{"formula": "monoclinic CaZn3O4", "sg": "#6", "xc": "DFT-PBE", "average distance from the Ca site to its 4 nearest neighbors [angstrom]": 2.211}